First-principles data

Calculations on randomly placed interstitial B atoms in Co (space group P63/mmc) (6.2 per 100 lattice sites, begun with parallel moments) with PBEsol (remark: many defects may have changed form on relaxing; not fully relaxed) yield a ρ of 9.18 g cm⁻³ and a volume change relative to the perfect crystal with the same number of lattice sites (uncertainty at least 0.5 percentage points) of 4.3 %.
With PBEsol, we obtain for amorphous solid Ti₇₂Al₁₈C₁₀ (quenched from the melt) (remark: a learned potential made the glass) a mass density of 4.34 g cm⁻³.